Computed values

crystal & symmetry & functional & remark & mixing energy relative to In$_3$Ga$_3$P$_5$As and In$_3$Al$_3$P$_5$As in the Cm structure [meV per atom] \\
\hline
triclinic In$_6$Al$_5$GaP$_{10}$As$_2$ & P1, no. 1 & WC & doubtful: it includes the strain energy of another functional's geometry & 0.588 \\